Calculated properties

The (110) facet of tetragonal PdAu4Ag4 in I4/mmm (t_film = 12.2 Å) was studied in r²SCAN, where its calculated band gap equals 0.00 eV.
Within LDA, tetragonal SnZrO3 in P4mm is found to have a calculated band gap of 1.29 eV.